We ran the RPA on the volume (on PBEsol's orbitals) on Rb5I4Br (space group P-6m2) and found that its V_RPA is 46.89 A^3/atom.

When tetragonal Gd₄ZnAl (space group I422, #97) is calculated with DFT-PBE, the net magnetic moment μ is 5.46 μ_B/atom.